Crystal, Space group, Case, Functional, Remark, Result
interstitial Ca in amorphous Si2N2O, -, "charge +2, mean over cells' lowest sites", DFT (r2SCAN), a learned potential made the glass; the guest binds to a flaw of the glass in some cells, Bader charge of Ca 1.65 e; net spin moment 0.0 μB
Re, No. 194, calcium substitutional (CaRe), DFT (r2SCAN), -, Bader charge of Ca 1.13 e; magnetic moment of Ca 0 μB; relaxation volume 7.8 Å³; shortest Ca-Re distance 2.84 Å
monoclinic HfO2, No. 14, "copper–calcium complex (Cu_{i}–Ca_{Hf}), charge +1, atom: Ca with 7 O at 2.20 to 2.38 Å and 1 Cu at 2.56 Å, part of the defect", DFT (r2SCAN), -, Bader charge of Ca (ground state) 1.53 e
Mo3Al, No. 223, "calcium diffusion via vacancies, on Mo's site, paired with a vacancy of Mo", DFT (r2SCAN), -, Bader charge of Ca (in the lowest state) 1.21 e; magnetic moment of Ca (in the lowest state) 0 μB; relaxation volume (in the lowest state) 5.1 Å³; shortest Ca-Al distance (in the lowest state) 2.73 Å; shortest Ca-Mo distance (in the lowest state) 2.97 Å
cubic Y2O3, -, "vacancy–calcium complex (VO–CaY), charge -1, on the Y site with 6 O at 2.28 Å, atom: Ca with 5 O at 2.33 to 2.37 Å, part of the defect", DFT (r2SCAN), leaves out electrons in basins with no nucleus, Bader charge of Ca (ground state) 1.50 e
2H-AlN, -, "zirconium–calcium complex (ZrAl–CaAl), charge 0, atom: Ca with 4 N at 2.19 to 2.23 Å, part of the defect", DFT (r2SCAN), -, Bader charge of Ca (ground state) 1.39 e
α-GaN, -, "phosphorus–calcium complex (PN–CaGa), charge +1, atom: Ca with 3 N at 2.22 to 2.25 Å and 1 P at 2.64 Å, part of the defect", DFT (r2SCAN), -, Bader charge of Ca (ground state) 1.42 e